DFT results

At the HSE06 level, Mg2Fe2Re2O9 in P-3c1 shows a computed Eg^dir of 1.84 eV.
According to r2SCAN, TmSc3O6 in P21/m (remark: 4f levels left out) has a computed Eg^dir of 4.92 eV.
At the HSE06+D3 level, Y2CoSnO6 in P21/c shows a computed Eg^dir of 4.44 eV.
At the r²SCAN+rVV10 level, V2SiSe5 in P21/m shows a computed Eg^dir of 0.60 eV.
According to HSE06, Cu2TaIr3S8 in I-42m has a computed Eg^dir of 1.96 eV, a computed Eg (with SOC) of 1.85 eV, a ρ of 7.81 g/cm³ and an E_hull (compound itself excluded from the hull) of -31 meV atom⁻¹.
At the r2SCAN level, Ge2N in P-1 shows a computed Eg^dir of 0.81 eV.
At the HSE06 level, Cr(NH3)4O(OH)·2H2O in Cm shows a computed Eg^dir of 3.67 eV.
According to HSE06+D3, GeSb2Se5 in P-1 has a computed Eg^dir of 1.67 eV and a ρ of 5.74 g/cm³.
According to HSE06, Mg2Ru2O7 in I4122 has a computed Eg^dir of 1.75 eV.
At the HSE06 level, SrCaS2 in I41/amd shows a computed Eg^dir of 3.45 eV.
According to r²SCAN+rVV10, BeAl2Ge2As4 in P21/c has a computed Eg^dir of 0.62 eV.
According to HSE06, Li2AlBO4 in I-4 has a computed Eg^dir of 8.21 eV.
According to r2SCAN, Al3NbO6 in C2/c (NM calculation) has a computed Eg^dir of 2.12 eV.
At the r2SCAN level, AlTa3N6 in Ibca shows a computed Eg^dir of 1.58 eV.
At the HSE06 level, K2ZrCl3F3 in P-3 shows a computed Eg^dir of 6.08 eV and a computed Eg (with SOC) of 6.03 eV.
At the r²SCAN+U+rVV10 level, TlFeI3 in Pnma shows a computed Eg^dir of 2.32 eV.
According to HSE06, CaLaAlHfO6 in P21 has a computed Eg^dir of 6.69 eV.
According to r²SCANh, Ti2ON2 in P1 has a computed Eg^dir of 1.92 eV, a ρ of 4.46 g/cm³ and an E_hull (compound itself excluded from the hull) of 46 meV atom⁻¹.
According to HSE06, Li8Mn3Si4O15 in Cm has a computed Eg^dir of 2.72 eV, a ρ of 2.98 g/cm³ and an E_hull (compound itself excluded from the hull) of 47 meV atom⁻¹.
At the HSEsol level, Cs2SnGeCl6 in Fm-3m shows a computed Eg^dir of 1.10 eV, a computed Eg (with SOC) of 0.83 eV, a ρ of 3.60 g/cm³ and an E_hull (compound itself excluded from the hull) of 40 meV atom⁻¹.
According to r²SCAN+U, NaMnAlO3 in R3m has a computed Eg^dir of 2.21 eV.
At the r²SCANh level, Mn4GeSe2 in I4/mmm shows a computed Eg^dir of 1.68 eV, a ρ of 4.78 g/cm³ and an E_hull (compound itself excluded from the hull) of 28 meV atom⁻¹.
According to HSE06, K3Ag3As2 in R-3m has a computed Eg^dir of 1.63 eV.
At the r2SCAN level, Gd2MgO4 in Cmce shows a computed Eg^dir of 3.90 eV.